Calculated properties

Calculations on the C–vacancy complex (C_As–Va_B) in cubic AsB in F-43m (charge 0, C3v symmetry, local vibrational mode: the 3rd highest of 5, mostly of atoms other than the defect's C, 2-fold degenerate, in a phonon gap) with DFT-r2SCAN (remark: another spin is lower in r2SCAN) yield a maximum kinetic energy distribution (KED) fraction among the 3 boron atoms 1.62 Å from the defect's carbon of 0.23, a fraction of the mode's kinetic energy on a B atom 1.62 Å from the defect's C atom (2nd largest fraction among 3 such atoms) of 0.18, a kinetic energy fraction of the mode localised on the 3rd largest contributor of the 3 B neighbours at 1.62 Å from the defect C of 0.14, a fraction of the mode's kinetic energy on a nearby B atom (largest contribution among 5 such atoms) of 0.06, a squared amplitude of the normalised mass-weighted eigenvector on a nearby B atom (2nd largest value among 5 such atoms) of 0.05 and a fractional contribution of a nearby boron atom to the kinetic energy of the mode (3rd highest of 5 such contributions) of 0.04.
With HSE06 on r²SCAN geometries, we obtain for an O atom (bonded to 1 In and 2 Ga; 3.44 Å from the defect) at interstitial H (charge -1; as H on metal; nearest metals Ga at 1.7 Å, In at 1.9 Å, In at 2.4 Å, Ga at 2.9 Å and Ga at 3.4 Å) in a-InGaO (In:Ga = 1:2) (remark: such values missed their lab check; a learned potential made the glass; usually not the lowest form at this charge) a C_Q(¹⁷O) of 5.17 MHz.
With DFT-r2SCAN, we obtain for SZn in F-43m (sheared along [11-2] on (111), cell otherwise free to relax) a stored elastic energy under 1.4% shear deformation of 0.3 meV atom⁻¹, a stored elastic energy under 3.5% shear deformation of 1.9 meV atom⁻¹, a stored elastic energy under 7% shear deformation of 7.5 meV atom⁻¹, a stored elastic energy under 10.5% shear deformation of 16.3 meV atom⁻¹, a stored elastic energy under 14% shear deformation of 27.7 meV atom⁻¹ and a stored elastic energy under 17.5% shear deformation of 41.6 meV atom⁻¹.
With RPBE//rev-vdW-DF2, we obtain for the reaction NH* → H* + N* on Al-terminated Ni2Al3(10-11) an activation energy (E_a) relative to the adsorbed reactant state of 1.43 eV.
With HSE06-D3(BJ)//r²SCAN+rVV10 with a ωB97M-V cluster correction, we obtain for the reaction O-Si(SiCl3)Cl(OH)* + H2O → O-Si(SiCl3)(OH)2* + HCl (co-reactant's ligand exchange; following O-H* + Si2Cl6 → O-Si(SiCl3)Cl2* + HCl and then O-Si(SiCl3)Cl2* + H2O → O-Si(SiCl3)Cl(OH)* + HCl; the grafted Si is bonded to one O of the surface; SiCl3 = trichlorosilyl) on α-cristobalite SiO2(101) slab with 4.9 single Si–OH groups per square nanometer of surface (1.63 nm² surface cell) (remark: r2SCAN+rVV10 missed its lab check on barriers; a higher saddle may lie on the way; a lower path may exist) a ΔE‡ relative to the adsorbed reactants of 1.34 eV, an energy of the activated complex with the isolated reactants taken as zero of 0.59 eV and a reverse barrier from the adsorbed products of 0.95 eV.
Calculations on the aqueous cleavage of the Zr-N bond of ZrF3-NH2 (a cluster model of the oxidised surface of a nitride of Zr) by HF with H3O⁺ (3 further explicit waters, etchant at 1 mol/L, its parts already together, a path on which the metal first binds the new group) with ωB97M-V/SMD//B3LYP-D4 (remark: this method missed its lab check; includes the metal's uptake of water; the metal may hold too few waters) yield an electronic energy ΔE of the prereaction complex referenced to the free reactants of -250.7 kJ/mol, a ΔE_el(separated reactants → TS1, Zr–F formation + H transfer) of -228.8 kJ/mol, a relative electronic energy of the intermediate with the bond uncleaved and a new ligand other than water at the metal center (separated reactants = 0) of -256.5 kJ/mol, an electronic energy of TS2 (Zr-N bond cleavage and H transfer) relative to the separated reactants of -207.1 kJ/mol and an electronic energy of the product complex relative to the isolated reactants of -302.1 kJ/mol.
With r²SCAN+rVV10, we obtain for RuCp2 adsorbed on GaN(10-10), with one OH on each top Ga and one H on each top N (coverage 1.01 per nm², intact) (remark: not checked against measurements) a binding energy to the surface (negative if bound) of -0.63 eV.
Calculations on a Zn atom (bonded to 4 O; to 5 O without the defect; 2.17 Å from the defect) at an O vacancy with one H 3.7 Å away (charge +1; as H on metal; the missing O was bonded to 3 In and 2 Zn; the metals nearest to the vacant site are Zn at 2.2 Å, In at 2.2 Å, In at 2.3 Å, In at 2.5 Å and Zn at 2.5 Å) in In-Ga-Zn oxide (amorphous, 2:1:3 metal atomic ratio) with HSE06 on r²SCAN geometries (remark: such values missed their lab check; a learned potential made the glass) yield a zinc-67 quadrupolar coupling C_Q of 38.9 MHz.
With HSE06 on r²SCAN geometries, we obtain for an H atom (neighbours Ga at 1.61 Å (which has 3 O); nearest O at 2.68 and 2.79 Å) at an O vacancy holding one H (charge 0; as H on metal; the missing O was bonded to 2 In and 1 Ga; nearest metals Ga at 2.1 Å, In at 2.4 Å, In at 2.8 Å, In at 3.2 Å and In at 3.5 Å) in amorphous In-Ga-Zn oxide (In:Ga:Zn = 10:1:1) (remark: a learned potential made the glass; it may ionize in a larger cell; this form is never the stable one in HSE06) a s contribution to the local spin moment in the PAW sphere of 0.007 electrons.
Calculations on an unsupported nanowire of diameter 0.43 nm with its axis along [110], made of HfN in Fm-3m (4-atom Hf2N2 repeat unit) with DFT-r2SCAN yield a broken-bond fraction of the ideal bulk-truncated structure (bulk bonds ≤ 2.7 Å) of 50 % and a ratio of undercoordinated to total atoms N_uc/N_tot for the ideal bulk truncation of 100 %.
With ωB97X-D3(BJ), we obtain for the pre-reaction complex of the gas-phase insertion TaI5 + GeH2 → Ta(GeH2I)I4 (2S+1 = 1) a r_Ta–I (bond cleaved in the reaction) of 2.82 angstrom, a Ta-I MBO (bond broken on reaction) of 0.73, a r(Ta–Ge) for the bond made in the reaction of 3.28 angstrom, a Mayer bond order of the Ta–Ge bond formed in the reaction of 0.24, a r(Ge–I) for the bond made in the reaction of 2.67 angstrom and a Mayer bond order of the Ge–I bond formed in the reaction of 0.68.
Calculations on the Si impurity on the (111) surface of Co in Fm-3m (substitutional Si in the Co edge row of a close-packed step (type B, triangular microfacet), Si–Si spacing 7.3 Å along the step, unreconstructed vicinal (332) with 11.3 Å terraces) with RPBE on rescaled PBEsol geometries yield a magnetic moment on the Si atom of 0.1 Bohr magnetons.
Calculations on dissolved Ag in RhSi in Pnma (rich limits set by the pure elements or spontaneous vacancies, ignoring other compounds) with optB86b-vdW on r²SCAN geometries (remark: not checked against measurements) yield a Q_int (equilibrium, Rh-rich, from the most stable site) of 2.94 eV and a Q_int (equilibrium, Si-rich, from the most stable site) of 4.08 eV.
Calculations on diffusion of the pair of substitutional As and a vacancy on Si sites in bulk tetragonal WSi2 with DFT-r2SCAN (remark: this method missed its lab check) yield a migration barrier E_m of 1.00 eV.
With PBE0-D3(BJ)//ωB97X-D3(BJ), we obtain for the vapor-phase protolysis Rh(hfac)(CO)2 + HCl -> RhCl(CO)2 + Hhfac (Hhfac: hexafluoroacetylacetone (enol), hfac: hexafluoroacetylacetonate) (remark: the same calculation in ωB97M-V missed its lab check on transition metals' reaction enthalpies) an enthalpy change of the reaction at 298 K of 76.3 kJ/mol.
Calculations on an O atom (bonded to 3 Si at 1.75 to 1.86 Å; 4.3 Å from the defect's centre; 0.1 Å into the amorphous SiO2 from the Si/SiO2 interface at the channel's lower face) at an O vacancy (charge +2; 1.7 Å into the amorphous SiO2 from the SiO2/Hf0.5Zr0.5O2 interface nearest the channel's lower face) in a stack of Hf0.5Zr0.5O2/SiO2/Si(001) with HSE06 ΔSCF (remark: atoms' shifts narrowly missed their lab check; one small model of the interface) yield an O 1s chemical shift relative to the same atom in the absence of the defect of 2.24 eV.
Calculations on Te_As at the As core of the vacancy-type Frank partial dislocation in AsGa in F-43m (b = 1/3⟨111⟩, ξ = ⟨110⟩, SF plane (111), best core geometry from the search, supercell length 16.0 Å per defect along the line) with HSE06 on r²SCAN geometries (remark: not checked against measurements; includes the potential of a charged line, which depends on the cell) yield a charge transition level ε(+1/-1) at the dislocation core, relative to the bulk VBM of 0.82 eV.
Calculations on the Sc–W complex (Sc_Hf–W_Hf) in baddeleyite-type HfO2 (charge +2, spin 1/2, about C1 symmetry, nucleus: O with 3 Hf at 2.04 to 2.18 Å, 2.74 Å from the atom with the most spin) with r²SCAN on HSE06 geometries (remark: in a test radical the isotropic part was over 25% off the all-electron value) yield a Fermi contact hyperfine coupling a_iso of ¹⁷O of -12.7 MHz and an anisotropic part b of the ¹⁷O hyperfine interaction (A∥ = a_iso + 2b) of -12.1 MHz.
With DFT-HSE06, we obtain for O vacancy close to the Ge(001)/SiO2 interface (2.8 Å deep in the a-SiO2 layer measured from interface 2, bonded to 2 Si) (remark: one site in one model; one charge is only metastable; not converged with the cell's size; this method missed its lab check) a mass-weighted structural difference between the equilibrium geometries in charge states +2 and +1 of 4.4 amu^½ Å.
Calculations on an ordered monolayer of the carboxylic acid C9H18O2 (R-COOH → RCOO* + ½ H2, R = octyl) on clean Ir(111) (packing density 3.93 molecules/nm², 1 per supercell) with rev-vdW-DF2 yield a number of gauche defects in the tails of 0 per cell, an average number of bonds between adsorbate and surface, N_b of 2 per molecule and a mean bond length between adsorbate O and surface Ir of 2.11 angstrom.
With binary-encounter-Bethe (BEB) theory on G0W0 levels//ωB97X-D3(BJ), we obtain for gaseous GaMeI (name: iodo(methyl)gallium) (remark: not checked against measurements) an incident electron energy at maximum ionization cross section of 60 eV.
With HSE06-D3(BJ)//r²SCAN+rVV10 with a CCSD(T) cluster correction, we obtain for the reaction C2H4(g) → C2H4* (addition to dangling bonds; one C atom bonds to each site) at the two atoms of the upper terrace's last dimer (bare Si and bare Si) on Si(001)-(2×1) with SB steps having rebonded edges and H passivation away from the reaction site (surface cell area 4.73 nm²) (remark: r2SCAN+rVV10 missed its lab check on barriers) an activation energy with respect to the adsorbed reactant of 0.08 eV, a ΔE‡ measured from the infinitely separated reactants of -0.18 eV and an E_a,rev of 1.99 eV.
Calculations on a Ga atom (bonded to 4 O; 2.38 Å from the defect) at interstitial H (charge -1; as H on metal; nearest metals In at 1.8 Å, In at 2.3 Å, Ga at 2.4 Å, Ga at 2.6 Å and Ga at 2.9 Å) in a-InGaO (In:Ga = 3:1) with LAK on r²SCAN geometries (remark: such values missed their lab check; a learned potential made the glass; it may ionize in a larger cell; usually not the lowest form at this charge; the sign means little, as η is near 1) yield a ⁷¹Ga C_Q of -12.0 MHz.
Calculations on an O atom (bonded to 1 Ga and 2 Zn; 2.67 Å from the defect) at an O vacancy holding two H (charge 0; as two H on metals; the missing O was bonded to 2 In and 1 Ga; nearest metals Ga at 1.8 Å, In at 2.1 Å, In at 2.5 Å, Ga at 3.0 Å and Zn at 3.0 Å) in In-Ga-Zn oxide (amorphous, 2:3:1 metal atomic ratio) with LAK on r²SCAN geometries (remark: such values missed their lab check; a learned potential made the glass) yield a C_Q(¹⁷O) of 5.41 MHz.
With DFT-r2SCAN, we obtain for Be migration by the vacancy mechanism in TiC in Fm-3m (on C's site, paired with a vacancy of C) (remark: not checked against measurements; activation energies built on it missed their lab check) a barrier to long-range 3D migration of 2.32 eV and a peak energy of the highest impurity–vacancy exchange step, measured from the most strongly bound impurity–vacancy pair of 1.19 eV.
Calculations on the Cl–Ga complex (Cl_O–Ga_Al) in alpha-Al2O3 in R-3c (charge +2, spin 1/2, about C1 symmetry, nucleus: Cl with 3 Al at 2.14 to 2.27 Å and 1 Ga at 2.33 Å, part of the defect, 2.76 Å from the atom with the most spin) with r²SCAN on HSE06 geometries (remark: the isotropic part lacks core polarization; in a test radical the isotropic part was over 25% off the all-electron value) yield a ³⁵Cl isotropic HFCC of -0.33 MHz and an anisotropic ³⁵Cl hyperfine parameter b (A∥ = a + 2b) of 1.88 MHz.
Calculations on Hf on Ge's site in α-quartz GeO2 in P3121 (net spin 1 μB at charge +1 and 0 μB at charge 0) with HISS (remark: from an extrapolated curve; such barriers missed their lab check, and real ones can be far lower) yield a classical thermal barrier for hole capture from the 1D configuration-coordinate model, starting charge state 0 of 0.06 eV and a Marcus barrier for hole capture in charge state 0 of 0.07 eV.
With DFT-HSE06, we obtain for the As_Ga centre near the interface of HfO2-capped GaAs(110) (1.1 Å into the GaAs from interface 2, the lower (110) face of GaAs against HfO2, site bonded to 3 As + 1 O) (remark: one site in one model; a metastable level; this method missed its lab check; includes rebonding) a Franck–Condon (vertical) charge transition level, +2 → +1, above the GaAs valence band edge of 0.75 eV, an energy gained by relaxing the defect in charge state +1 from the geometry of charge state +2 of 0.50 eV and a mass-weighted structural difference between the equilibrium geometries in charge states +2 and +1 of 7.0 amu^½ Å.
With RPBE//rev-vdW-DF2, we obtain for the reaction Al(CH3)2Cl* → Al(CH3)Cl* + CH3* on Al/Sc-terminated Al3Sc(111) precovered with 3.0 (Cp) per nm² (2.03 nm² cell) (remark: the surface itself rearranges; may include a further rebuilding of the surface; the clean surface's cell may differ in width) a difference in gas-referenced transition-state energy between the covered and clean surfaces (covered − clean) of 1.52 eV.
Calculations on vacancy-mediated migration of Mn in RuTi in Pm-3m (replacing titanium, with a titanium-site vacancy as its partner) with DFT-r2SCAN (remark: this method missed its lab check; may not be converged with the cell's size; an upper bound; a lower path may be missing) yield a diffusion activation energy at constant vacancy concentration of 2.85 eV.
With DFT-r2SCAN, we obtain for OZn in P6_3mc (wurtzite, under hydrostatic tensile stress) a minimum Christoffel stiffness over all directions and polarisations (10% mean linear strain) of 22.6 GPa.
Calculations on a Sc-for-Sn substitution in inverse spinel O4SnZn2 in P4_122 with DFT-r2SCAN yield a nearest-neighbour Sc–O distance, charge state +1 of 2.04 angstrom, a distance of the Sc atom from the lattice site, charge +1 of 0.27 angstrom, a nearest-neighbour Sc–O distance, charge state 0 of 2.03 angstrom, a distance of the Sc atom from the lattice site, charge 0 of 0.04 angstrom, a nearest-neighbour Sc–O distance, charge state -1 of 2.05 angstrom and a distance of the Sc atom from the lattice site, charge -1 of 0.05 angstrom.